1. Fe3Si in Fm-3m, Hf substituting for Fe (next to 4 Fe and 4 Si), 1 in 24: PBEsol+DMFT largest paramagnetic-state d-shell local moment at long times 2.360 Bohr magnetons, largest instantaneous d-shell magnetic moment 2.618 Bohr magnetons